First-principles data

When the etch step H(g) → H (on its neighbour O), with none of the surface's bonds parted (the first reaction of H• near the Si-O back bond of (*O)2(*S)SiF; S in place of one of the site's O neighbours) on OH-terminated α-cristobalite SiO₂(101) (4.9 single silanols/nm²) (surface area of 1.63 nm² per cell) is calculated with transition-state theory on rev-vdW-DF2//r²SCAN+rVV10 (remark: r2SCAN+rVV10 missed its lab check on barriers; another bond may react more easily; semilocal DFT tends to lower or remove radicals' barriers), the log10 of the gas-surface reaction rate per open site in s⁻¹ at 1 Torr and 25 °C, gas phase as the initial state is -14.6, the log10 of the gas-surface reaction rate per open site in s⁻¹ at 1 Torr and 250 °C, gas phase as the initial state is -6.2 and the log10 of the gas-surface reaction rate per open site in s⁻¹ at 1 Torr and 600 °C, gas phase as the initial state is -1.7. When the reaction Si-H* + ZrCl4 → Si-ZrCl3* + HCl (ligand exchange on a hydrogen-ended surface) on Si(111), with one H on each top Si atom (1.15 nm² cell) is calculated with transition-state theory on rev-vdW-DF2//r²SCAN+rVV10 (remark: not checked against measurements), the common logarithm of the reaction rate in s⁻¹ per open site under 1 Torr of reactant gas at 100 °C is -19.3, the common logarithm of the reaction rate in s⁻¹ per open site under 1 Torr of reactant gas at 200 °C is -14.9, the common logarithm of the reaction rate in s⁻¹ per open site under 1 Torr of reactant gas at 300 °C is -12.0, the common logarithm of the reaction rate in s⁻¹ per open site under 1 Torr of reactant gas at 400 °C is -9.9, the log_10 k(100 °C) for barrier crossing by the adsorbed reactant (k in s⁻¹) is -12.8 and the log_10 k(200 °C) for barrier crossing by the adsorbed reactant (k in s⁻¹) is -7.4.